Simulation summary

- amorphous In-Ga-Zn-O (In:Ga:Zn = 1:1:4), O atom (bonded to 4 Zn at 1.96 to 2.07 Å), quenched structure 4, no defects: DFT-r2SCAN (remark: such values missed their lab check; a learned potential made the glass) ¹⁷O quadrupole coupling constant (C_Q) 1.64 MHz, EFG asymmetry parameter η 0.60
- amorphous InGaZnO4 cooled from the melt at 270 K/ps, O atom (bonded to 2 In and 1 Ga; 3.05 Å from the defect) at an O vacancy holding one H (charge +1; as H on metal; the missing O was bonded to 1 In, 1 Ga and 1 Zn; nearest metals Ga at 1.8 Å, Zn at 1.9 Å, In at 2.2 Å, Zn at 3.2 Å and Ga at 3.2 Å): HSE06 on r2SCAN geometries (remark: such values missed their lab check; a learned potential made the glass) ¹⁷O quadrupole coupling constant (C_Q) 4.95 MHz
- amorphous Ga2O3, O atom (bonded to 3 Ga; 2.33 Å from the defect) at an O vacancy (charge +2; the missing O was bonded to 3 Ga; nearest metals Ga at 2.4 Å, Ga at 2.5 Å, Ga at 2.6 Å, Ga at 3.5 Å and Ga at 3.5 Å): HSE06 on r2SCAN geometries (remark: such values missed their lab check; a learned potential made the glass; includes a lasting rearrangement of the glass) ¹⁷O quadrupole coupling constant (C_Q) 3.96 MHz
- amorphous In-Ga-Zn-O (In:Ga:Zn = 1:3:2), O atom (bonded to 1 In, 2 Ga and 1 Zn; 2.87 Å from the defect) at an O vacancy holding one H (charge -1; as H on metal; the missing O was bonded to 3 Ga and 1 Zn; nearest metals Ga at 2.0 Å, Ga at 2.2 Å, Ga at 2.4 Å, Zn at 2.4 Å and Ga at 3.0 Å): LAK on r2SCAN geometries (remark: such values missed their lab check; a learned potential made the glass; it may ionize in a larger cell; metals trap two of the electrons, and in HSE06 such forms are almost never as stable as charge +1; includes a lasting rearrangement of the glass) ¹⁷O quadrupole coupling constant (C_Q) 3.10 MHz
- amorphous In-Ga-Zn-O (In:Ga:Zn = 2:1:3), O atom (bonded to 2 In and 1 Ga; 3.67 Å from the defect) at interstitial H (charge +1; as a hydroxyl; nearest metals In at 2.3 Å, Zn at 2.5 Å, In at 2.6 Å, Zn at 3.0 Å and In at 3.1 Å): LAK on r2SCAN geometries (remark: such values missed their lab check; a learned potential made the glass) ¹⁷O quadrupole coupling constant (C_Q) 5.18 MHz
- amorphous In-Ga-Zn-O (In:Ga:Zn = 3:1:2), O atom (of a hydroxyl; neighbours Zn at 1.94 Å (which has 4 O), In at 2.13 Å (6 O), In at 2.31 Å (5 O); H at 1.046 Å; 1.05 Å from the defect) at interstitial H (charge +1; as a hydroxyl; nearest metals Zn at 2.3 Å, Zn at 2.4 Å, In at 2.6 Å, In at 2.6 Å and In at 2.8 Å): HSE06 on r2SCAN geometries (remark: such values missed their lab check; a learned potential made the glass) ¹⁷O quadrupole coupling constant (C_Q) -2.39 MHz, EFG asymmetry parameter η 0.62
- amorphous In-Ga-Zn-O (In:Ga:Zn = 5:1:6), O atom (bonded to 1 In and 3 Zn; 3.05 Å from the defect) at interstitial H (charge +1; as a hydroxyl; nearest metals Zn at 2.5 Å, Zn at 2.6 Å, In at 2.7 Å, In at 3.0 Å and Zn at 3.3 Å): HSE06 on r2SCAN geometries (remark: such values missed their lab check; a learned potential made the glass; the sign means little, as η is near 1) ¹⁷O quadrupole coupling constant (C_Q) -1.22 MHz
- amorphous In-Ga oxide (In:Ga = 1:1), O atom (bonded to 4 In; 3.03 Å from the defect) at an O vacancy (charge 0; the missing O was bonded to 3 In and 1 Ga; nearest metals Ga at 1.8 Å, In at 1.8 Å, In at 2.2 Å, In at 2.5 Å and Ga at 3.3 Å): HSE06 on r2SCAN geometries (remark: such values missed their lab check; a learned potential made the glass) ¹⁷O quadrupole coupling constant (C_Q) 4.90 MHz
- amorphous InGaO_x (In/Ga = 3/1), O atom (bonded to 4 In; 3.26 Å from the defect) at an O vacancy (charge 0; the missing O was bonded to 2 In and 1 Ga; nearest metals Ga at 1.6 Å, In at 2.0 Å, In at 2.2 Å, Ga at 3.0 Å and In at 3.5 Å): DFT-r2SCAN (remark: such values missed their lab check; a learned potential made the glass) ¹⁷O quadrupole coupling constant (C_Q) 2.23 MHz, EFG asymmetry parameter η 0.84
- amorphous Ga-Zn oxide (Ga:Zn = 5:1), O atom (of a hydroxyl; neighbours Ga at 1.84 Å (which has 4 O), Ga at 1.89 Å (5 O); H at 1.044 Å; 1.04 Å from the defect) at interstitial H (charge +1; as a hydroxyl; nearest metals Ga at 2.3 Å, Ga at 2.4 Å, Zn at 2.4 Å, Ga at 2.7 Å and Ga at 2.8 Å): DFT-r2SCAN (remark: such values missed their lab check; a learned potential made the glass) ¹⁷O quadrupole coupling constant (C_Q) 4.22 MHz, EFG asymmetry parameter η 0.36
- amorphous In2O3, O atom (bonded to 3 In; 2.91 Å from the defect) at interstitial H (charge +1; as a hydroxyl; nearest metals In at 2.5 Å, In at 2.5 Å, In at 2.7 Å, In at 2.8 Å and In at 2.9 Å): HSE06 on r2SCAN geometries (remark: such values missed their lab check; a learned potential made the glass) ¹⁷O quadrupole coupling constant (C_Q) 4.02 MHz
- amorphous In-Ga-Zn-O (In:Ga:Zn = 1:3:6), O atom (bonded to 2 Ga and 1 Zn at 1.82 to 2.00 Å), quenched structure 1, no defects: LAK on r2SCAN geometries (remark: such values missed their lab check; a learned potential made the glass) ¹⁷O quadrupole coupling constant (C_Q) 4.74 MHz
- amorphous In-Ga-Zn-O (In:Ga:Zn = 2:2:1), O atom (bonded to 1 In, 1 Ga and 1 Zn; 2.95 Å from the defect) at interstitial H (charge -1; as a hydroxyl; nearest metals Zn at 2.2 Å, In at 2.5 Å, In at 2.6 Å, Ga at 2.7 Å and Zn at 2.7 Å): HSE06 on r2SCAN geometries (remark: such values missed their lab check; a learned potential made the glass; metals trap two of the electrons, and in HSE06 such forms are almost never as stable as charge +1; includes a lasting rearrangement of the glass) ¹⁷O quadrupole coupling constant (C_Q) 4.60 MHz
- amorphous In-Ga-Zn-O (In:Ga:Zn = 2:3:1), O atom (bonded to 2 In and 1 Zn; 3.56 Å from the defect) at interstitial H (charge -1; as H on metal; nearest metals In at 1.8 Å, Ga at 1.8 Å, Zn at 2.8 Å, Ga at 3.0 Å and In at 3.1 Å): LAK on r2SCAN geometries (remark: such values missed their lab check; a learned potential made the glass; usually not the lowest form at this charge) ¹⁷O quadrupole coupling constant (C_Q) 2.86 MHz
- amorphous In-Ga-Zn-O (In:Ga:Zn = 4:2:3), O atom (bonded to 2 In and 2 Zn; 2.92 Å from the defect) at an O vacancy holding one H (charge +1; as H on metal; the missing O was bonded to 3 In and 1 Zn; nearest metals In at 2.1 Å, In at 2.3 Å, Zn at 2.4 Å, In at 2.7 Å and Zn at 3.1 Å): HSE06 on r2SCAN geometries (remark: such values missed their lab check; a learned potential made the glass) ¹⁷O quadrupole coupling constant (C_Q) -3.66 MHz
- amorphous In-Zn oxide (In:Zn = 1:3), O atom (bonded to 1 In and 3 Zn at 1.97 to 2.16 Å) (the lower in coupling of 2 such), defect-free, quenched sample 3: HSE06 on r2SCAN geometries (remark: such values missed their lab check; a learned potential made the glass) ¹⁷O quadrupole coupling constant (C_Q) -2.53 MHz
- amorphous In-Ga-Zn-O (In:Ga:Zn = 1:1:2), O atom (neighbours Ga at 1.88 Å (which has 4 O), In at 2.09 Å (6 O), In at 2.16 Å (5 O); 2.43 Å from the defect) at interstitial H (charge -1; as H on metal; nearest metals Ga at 1.6 Å, Ga at 2.4 Å, In at 2.4 Å, Zn at 2.5 Å and Zn at 3.2 Å): HSE06 on r2SCAN geometries (remark: such values missed their lab check; a learned potential made the glass; usually not the lowest form at this charge) ¹⁷O quadrupole coupling constant (C_Q) 3.51 MHz, EFG asymmetry parameter η 0.43
- amorphous In-Ga-Zn-O (In:Ga:Zn = 1:4:1), O atom (bonded to 2 Ga and 1 Zn at 1.84 to 1.99 Å), quenched structure 2, no defects: r2SCAN with semicore states (remark: such values missed their lab check; a learned potential made the glass) ¹⁷O quadrupole coupling constant (C_Q) 5.60 MHz
- amorphous In-Ga-Zn-O (In:Ga:Zn = 4:1:1), O atom (bonded to 3 In and 1 Zn; 2.93 Å from the defect) at interstitial H (charge -1; as H on metal; nearest metals In at 1.8 Å, In at 1.9 Å, Zn at 3.1 Å, In at 3.3 Å and Ga at 3.3 Å): DFT-r2SCAN (remark: such values missed their lab check; a learned potential made the glass; usually not the lowest form at this charge) ¹⁷O quadrupole coupling constant (C_Q) 3.23 MHz, EFG asymmetry parameter η 0.81
- amorphous In-Ga-Zn-O (In:Ga:Zn = 5:1:3), O atom (bonded to 3 In and 1 Zn at 2.07 to 2.34 Å), quenched structure 2, no defects: DFT-r2SCAN (remark: such values missed their lab check; a learned potential made the glass) ¹⁷O quadrupole coupling constant (C_Q) 4.04 MHz, EFG asymmetry parameter η 0.14
- amorphous GaZnO_x (Ga/Zn = 1/1), O atom (bonded to 3 Ga; 2.93 Å from the defect) at an O vacancy (charge +2; the missing O was bonded to 1 Ga and 3 Zn; nearest metals Ga at 2.1 Å, Zn at 2.2 Å, Zn at 2.2 Å, Zn at 2.2 Å and Ga at 3.0 Å): LAK on r2SCAN geometries (remark: such values missed their lab check; a learned potential made the glass; includes a lasting rearrangement of the glass) ¹⁷O quadrupole coupling constant (C_Q) 4.69 MHz
- amorphous InZnO_x (In/Zn = 1/1), O atom (bonded to 1 In and 2 Zn; 2.22 Å from the defect) at an O vacancy (charge +2; the missing O was bonded to 3 In and 2 Zn; nearest metals In at 2.0 Å, In at 2.4 Å, Zn at 2.5 Å, Zn at 2.7 Å and In at 2.7 Å): DFT-r2SCAN (remark: such values missed their lab check; a learned potential made the glass) ¹⁷O quadrupole coupling constant (C_Q) 4.11 MHz, EFG asymmetry parameter η 0.52
- amorphous In-Ga-Zn-O (In:Ga:Zn = 2:1:1), O atom (bonded to 2 In and 2 Zn; to 1 In and 3 Zn without the defect; 3.72 Å from the defect) at an O vacancy holding one H (charge +1; as H on metal; the missing O was bonded to 1 In, 1 Ga and 1 Zn; nearest metals Zn at 1.7 Å, In at 2.1 Å, Ga at 2.5 Å, Ga at 3.0 Å and Zn at 3.6 Å): LAK on r2SCAN geometries (remark: such values missed their lab check; a learned potential made the glass; includes a lasting rearrangement of the glass) ¹⁷O quadrupole coupling constant (C_Q) 1.34 MHz
- amorphous In-Ga-Zn-O (In:Ga:Zn = 2:1:2), O atom (bonded to 1 In, 1 Ga and 1 Zn at 1.82 to 2.19 Å), quenched structure 1, no defects: r2SCAN with semicore states (remark: such values missed their lab check; a learned potential made the glass) ¹⁷O quadrupole coupling constant (C_Q) -3.55 MHz
- amorphous GaZnO_x (Ga/Zn = 1/5), O atom (bonded to 2 Ga and 1 Zn; 2.74 Å from the defect) at interstitial H (charge +1; as a hydroxyl; nearest metals Zn at 2.4 Å, Zn at 2.5 Å, Zn at 2.5 Å, Zn at 2.6 Å and Zn at 2.6 Å): LAK on r2SCAN geometries (remark: such values missed their lab check; a learned potential made the glass) ¹⁷O quadrupole coupling constant (C_Q) 4.65 MHz
- amorphous In-Ga-Zn oxide (In:Ga:Zn = 3:1:1), O atom (bonded to 1 In, 1 Ga and 2 Zn at 1.84 to 2.15 Å), defect-free, quenched sample 2: HSE06 on r2SCAN geometries (remark: such values missed their lab check; a learned potential made the glass; the sign means little, as η is near 1) ¹⁷O quadrupole coupling constant (C_Q) -2.62 MHz